DFT results

Cl adatom on amorphous HfO<sub>2</sub> with 6.7 OH/nm², coverage 0.84 per nm² | r2SCAN+rVV10 (remark: one small patch, and a learned potential made the glass) | d<sub>min</sub>(Cl_ads-Hf_surf): 2.54 Å